Computed values

Within hybrid DFT (HSE06), H interstitial (H_i) near the interface, o-Hf0.5Zr0.5O2(100) on a-Al2O3 (site 0.2 Å deep in the orthorhombic Hf0.5Zr0.5O2 from interface 2, bound to 1 O (charge +1) or to 1 Al (charge -1)) (remark: one site in one model; the H stays a proton, with its electrons on the stack's own atoms; this method missed its lab check) is found to have an isotropic Zr-91 hyperfine coupling of the atom with the most spin (charge state 0) of -237.7 MHz. Within hybrid DFT (HSE06), an O vacancy near the interface of ZrO2/SiO2 on the (001) surface of Si (within amorphous SiO2, 0.8 Å from interface 3 (second SiO2/ZrO2 boundary), site bound to 1 Si + 2 Zr) (remark: one site in one model; this method missed its lab check) is found to have an isotropic Zr-91 hyperfine coupling of the atom with the most spin (charge state -1) of -39.7 MHz. H interstitial (H_i) near the interface, o-Hf0.5Zr0.5O2(100) on a-SiO2 (6.2 Å into orthorhombic Hf0.5Zr0.5O2 from interface 2, bonded to 1 O in charge state +1 and to 1 Hf + 1 Zr in charge state -1) was studied in hybrid DFT (HSE06) (remark: one site in one model; the H stays a proton, with its electrons on the stack's own atoms; this method missed its lab check), where its isotropic Zr-91 hyperfine coupling of the atom with the most spin (charge state 0) equals 43.0 MHz. near-interface oxygen vacancy in a-ZrO2/a-SiO2 (at a depth of 3.0 Å in amorphous ZrO2 from interface 2, 4-fold coordinated by Zr) was studied in hybrid DFT (HSE06) (remark: one site in one model; this method missed its lab check), where its isotropic Zr-91 hyperfine coupling of the atom with the most spin (charge state +1) equals -137.0 MHz.